We ran DFT-r2SCAN on Tl5F3Br2 (C2/m, no. 12) and found that its enthalpy of formation is -1.52 eV/atom.
We ran DFT-r2SCAN on HgNaRb2F6 (Fm-3m, no. 225) (remark: doubtful: the cell's symmetry or starting geometry may have kept it from a lower structure) and found that its a is 8.776 angstrom.
When In at the Si position (InSi) (4-fold site) in GaAu4La2Si3 (C222, no. 21) (1 in 9) is calculated with DFT-r2SCAN, the a is 6.190 angstrom, the unit cell dimension b is 6.191 angstrom, the c is 10.57 angstrom, the doped-site bond distance d_avg, averaged over the 4 nearest neighbours is 2.758 angstrom and the atomic volume change ΔΩ/Ω0 is 1.687 %.
When the (100) surface of YPd2Au8 (C2/m) (7.2 Å film) is calculated with DFT-HSE06, the work function φ is 4.77 eV.